crystal; symmetry; system; theory; remark; result
ScK2CsP2O8; No. 164; -2.4% strain applied along the [11-20] axis; PET-OMAD-S (machine-learned potential); -; "energy relative to the unstrained cell 3.565 meV/atom; uniaxial stress, positive in tension -3.109 GPa"
Zn2Hg2CdSe5; No. 119; biaxial ε∥ = -1%, (001) plane; GGA-PBEsol; -; "energy relative to the unstrained cell 0.858 meV/atom; mean in-plane stress, positive in tension -0.535 GPa"
InGa2N3; Imm2; +2% biaxial strain in the (100) plane; PET-MAD-S 1.6 (machine-learned potential); -; "energy relative to the unstrained cell 11.18 meV/atom; mean in-plane stress, positive in tension 6.925 GPa"
GaSc2N3; No. 71; +2.4% biaxial strain in (001), no Poisson relaxation; r²SCAN; -; "energy relative to the unstrained cell 19.29 meV/atom; mean in-plane stress, positive in tension 11.59 GPa"
scheelite VScO4; -; +1.5% biaxial strain in (001), no Poisson relaxation; SevenNet-0+D3(BJ) (machine-learned potential); -; "energy relative to the unstrained cell 5.966 meV/atom; mean in-plane stress, positive in tension 5.737 GPa"
cubic MgO2; -; biaxial ε∥ = -3%, (001) plane; DFT-LDA; -; "energy relative to the unstrained cell 17.90 meV/atom; mean in-plane stress, positive in tension -10.77 GPa"
ordered In0.5Al0.5P; No. 115; +3% biaxial strain in (100), no Poisson relaxation; GGA-PBEsol; -; "energy relative to the unstrained cell 21.82 meV/atom; mean in-plane stress, positive in tension 4.806 GPa"
Se4O9; No. 148; biaxial ε∥ = -2%, (0001) plane; r²SCAN+D3(BJ); -; "energy relative to the unstrained cell 3.387 meV/atom; mean in-plane stress, positive in tension -2.478 GPa"
HgCd5Se4Te2; No. 156; +4.5% strain applied along the [11-20] axis; r²SCAN; -; "energy relative to the unstrained cell 7.080 meV/atom; uniaxial stress, positive in tension 1.595 GPa"
Ba2GaAl; R3m; +4.5% biaxial strain in the (0001) plane, other dimensions held; PET-OMat-S (machine-learned potential); -; "energy relative to the unstrained cell 24.96 meV/atom; mean in-plane stress, positive in tension 1.941 GPa"
Ga4N3As; No. 156; +3% biaxial strain in (10-10), no Poisson relaxation; r²SCAN; doubtful; energy relative to the unstrained cell 22.87 meV/atom
Ta2Se3; P21/m; -1.2% biaxial strain in the (100) plane; MACE-MPA-0 (machine-learned potential); -; "energy relative to the unstrained cell 2.828 meV/atom; mean in-plane stress, positive in tension -1.862 GPa"
HfBa2Se4; No. 139; biaxial ε∥ = +1.5%, (001) plane; r²SCAN; -; "energy relative to the unstrained cell 4.760 meV/atom; mean in-plane stress, positive in tension 1.569 GPa"
1T-PtS2; -; [1-100], [0001] shear strain component = +3.38%; r²SCAN+D3(BJ); -; "energy relative to the unstrained cell 1.625 meV/atom; shear stress 0.800 GPa"
SnS2; No. 227; -3.6% strain applied along the [001] axis; GGA-PBEsol; -; "energy relative to the unstrained cell 4.542 meV/atom; uniaxial stress, positive in tension -1.684 GPa"
Mo2WSe2Te4; No. 156; biaxial ε∥ = +1%, (0001) plane; r²SCAN+rVV10; -; "energy relative to the unstrained cell 2.639 meV/atom; mean in-plane stress, positive in tension 1.694 GPa"